First-principles data

Mg₂Ga₂S₅ (#164), neutral Ga-site vacancy, supercell of 36 atoms; DFT (LDA) (remark: doubtful: the run may have ended in a false, metastable or unconverged electronic or spin state); total magnetic moment per cell 1.001 Bohr magnetons; largest local spin magnetic moment μ_spin 0.293 Bohr magnetons
FePd5Sb (P4/mmm), Os substituting for Fe, 1 in 4; DFT-PBEsol (remark: doubtful); total magnetic moment per cell 2.105 Bohr magnetons